Calculated properties

When a surface Si atom (bonded to 2 Si and 4 Ti, and to B of the adsorbate; level with the adsorbate-free surface's top heavy atom) beside intact adsorbed BF3 on bare, unpassivated (001) surface of the C54 polymorph of TiSi2 (surface coverage 0.64 nm⁻²) is calculated with r2SCAN+rVV10 (remark: the thin slab distorts; the surface is metastable, as it has a lower form), the shortest bond length Si-Si is 2.51 Å, the longest bond length Si-Si is 2.52 Å, the shortest bond length Si-Ti is 2.60 Å, the longest bond length Si-Ti is 2.85 Å and the bond length Si-B (to the adsorbate) is 2.06 Å.